According to r2SCAN, intermetallic Ca5Mg12Al12 (I-43m) has a net magnetization of 0.00 μ_B/atom.
According to PBE, potassium nickel selenide (KNi2Se3) (R-3m) has a net magnetization of 0.00 μ_B/atom.
At the r2SCAN level, lanthanum manganese bromide (La2Mn2Br) (P6_3/mmc) shows a net magnetization of 0.00 μ_B/atom.
At the r2SCAN+U+rVV10 level, Tl4Fe3Cl12 (I4/m) shows a net magnetization of 0.00 μ_B/atom.
At the r2SCAN level, cesium silver silicide (Cs3AgSi5) (Imm2) shows a net magnetization of 0.00 μ_B/atom.
At the r2SCAN level, thallium tungsten oxide (Tl4WO5) (Cc) shows a net magnetization of 0.00 μ_B/atom.
According to r2SCAN, actinium indium niobium oxide (AcInNb2O7) (Amm2) has a net magnetization of 0.00 μ_B/atom.
At the PBE level, Mn2BS4 (Fd-3m) shows a net magnetization of 0.60 μ_B/atom.
According to r2SCAN, Sc4Be3Ge4 (C2/m) has a net magnetization of 0.00 μ_B/atom.
According to r2SCAN, thulium platinum germanide (TmPtGe2) (Immm) (remark: 4f moments left out) has a net magnetization of 0.00 μ_B/atom.
At the r2SCAN+rVV10 level, Cs2CaMgBi2 (P-4m2) shows a net magnetization of 0.00 μ_B/atom.
According to r2SCANh, ScAl2P3 (Cmc21) has a net magnetization of 0.00 μ_B/atom.
According to r2SCAN+rVV10, niobium molybdenum iodide (NbMoI8) (Cc) (remark: the magnetic order is undecided) has a net magnetization of 0.00 μ_B/atom.
According to r2SCAN+rVV10, Hg4O2BrF (P-1) has a net magnetization of 0.00 μ_B/atom.
According to r2SCAN+rVV10, Te2S (C2) has a net magnetization of 0.00 μ_B/atom.
At the PBE level, Ni2SiP2 (P4_2/nmc) shows a net magnetization of 0.00 μ_B/atom.